According to r2SCAN+U, tetragonal RbCo₂F₆ in P4₂/mmc has a net magnetization of 0.11 Bohr magnetons per atom.